Simulation summary

layered hexagonal (held flat) ZnO with Ca on 4.17% of the cation sites, stress-free, one quasi-random Zn46Ca2O48 cell by DFT-LDA (remark: the same calculation in HSE06 missed its lab check) => computed band gap (counting any defect levels) 1.1 eV
Pb-substituted polar orthorhombic ZrO2 with Pb on 6.25% of cation sites and 3.12% of the O sites vacant to compensate it, zero pressure, single Zr30Pb2O62 SQS realization, uniform (no nucleation or domain walls) switching via Pbcm with through-plane O displacement past the cations by HSE06 on r²SCAN+rVV10 geometries => computed band gap (at the transition state) 3.9 eV
P21/c monoclinic phase of HfO2 with Y dopants on 6.25% of cation sites and Ta co-dopants on 6.25%, in-plane lattice fixed to the polar phase's (001) plane at -2% biaxial strain, most stable orientation of this phase, one Hf28Y2Ta2O64 special quasirandom structure by HSE06 on r²SCAN+rVV10 geometries (remark: not checked against measurements) => computed band gap (counting any defect levels) 5.3 eV
Al-substituted polar orthorhombic ZrO2 with Al on 6.25% of cation sites and 1.56% of the O sites vacant to compensate it, 0% biaxially strained (111) film, disorder represented by a single Zr30Al2O63 SQS, concerted polarization flip, polar and spacer layers exchanging roles by HSE06 on r²SCAN+rVV10 geometries => computed band gap (at the transition state) 5.2 eV
yttrium-doped wurtzite AlN (33.3% of cation sites), (0001) film, equibiaxial strain +2%, one SQS realization, cell contents Al32Y16N48 by GGA-PBEsol (remark: the same calculation in HSE06 missed its lab check) => computed band gap (counting any defect levels) 2.5 eV
polar orthorhombic (Pca21) ZrO2 with B on 6.25% of the cation sites and compensating vacancies on 1.56% of the O sites, stress-free, one quasi-random Zr30B2O63 cell by HSE06 hybrid DFT (remark: not checked against measurements) => computed band gap (counting any defect levels) 5.3 eV
gadolinium-doped wurtzite AlN (33.3% of cation sites), unstressed, disorder represented by a single Al32Gd16N48 quasirandom cell by HSE06 on r²SCAN+rVV10 geometries (remark: this method missed its lab check; 4f levels left out) => computed band gap (counting any defect levels) 3.7 eV
Lu-substituted Al0.75Sc0.25N in the rocksalt structure (Lu cation-site fraction 4.17%), unstressed, disorder represented by a single Al34Sc12Lu2N48 quasirandom cell by r2SCAN meta-GGA (remark: the same calculation in HSE06 missed its lab check) => computed band gap (counting any defect levels) 1.8 eV
the 180° domain wall on (010) in polar orthorhombic (Pca21) ZrO2, with the tetragonal pattern kept and the polar layers shifted by half a cell, at +2% biaxial strain across the polar axis by HSE06 on r²SCAN+rVV10 geometries (remark: not checked against measurements) => computed band gap (of a single domain, on the supercell's k-mesh) 5.5 eV, computed band gap (with the walls, on the supercell's k-mesh) 5.5 eV, valence band edge relative to a single domain's 0.01 eV, conduction band edge relative to a single domain's 0.01 eV
perovskite SrTiO3 with 1 W for Ti and 1 Sr vacancy in 8 formula units, lowest arrangement found, stress-free, space group R3 by HSE06 on r²SCAN+rVV10 geometries (remark: not checked against measurements) => computed band gap 3.1 eV
polar orthorhombic (Pca21) Hf0.5Zr0.5O2 with Gd on 3.12% of the cation sites and Ta on 3.12% of the cation sites, fully relaxed, one Hf15Zr15GdTaO64 SQS, uniform switching through the tetragonal P4_2/nmc structure by HSE06 on r²SCAN+rVV10 geometries (remark: 4f levels left out) => computed band gap (at the transition state) 5.5 eV
polar orthorhombic (Pca21) Hf0.5Zr0.5O2 with Ti on 6.25% of the cation sites, unstressed, disorder represented by a single Hf15Zr15Ti2O64 quasirandom cell by r²SCAN+rVV10 (remark: not checked against measurements) => computed band gap (counting any defect levels) 3.4 eV